Computed values

DFT (r2SCAN) gives AgCuIn2 (Pmm2) (at 8 GPa) a distance from indium to the furthest atom in its first coordination sphere of 3.172 angstrom and a ΔV/V0 of -9.003 %.